iridium (space group Fm-3m, #225), randomly distributed Br_Ir substitutional defects, 2.9 for every 100 atomic sites of the perfect crystal by LDA on PBEsol geometries → density of states at the Fermi level 0.90 states/(eV atom)